Calculated properties

compound	system	theory	remark	log₁₀ of the net reaction rate per surface site (s⁻¹) at 250 °C, side reactions ignored	log₁₀ of the net reaction rate per surface site (s⁻¹) at 400 °C, side reactions ignored	log₁₀ of the net reaction rate per surface site (s⁻¹) at 550 °C, side reactions ignored
a-Al<sub>2</sub>O<sub>3</sub> with a surface OH coverage of 7.2 per nm²	reaction O-[C5H10F3Si]* + MoO2Cl2 → O-MoOCl2(O[C5H10F3Si])* at a full inhibitor layer of (dimethylamino)dimethyl(3,3,3-trifluoropropyl)silane (bound by SiMe2(C2H4CF3)(NMe2) + H* → SiC5H10F3* + C2H7N; 1.8 per nm²), 1.11 nm² cell, gas at 10 Pa	transition-state theory on r2SCAN+rVV10	not checked against measurements; one patch of a glass that a learned potential made; the product can fall back, so it assumes a further step that takes 1 s; the slab has a lower form; with estimated vibrations	-8.2	-9.7	-10.7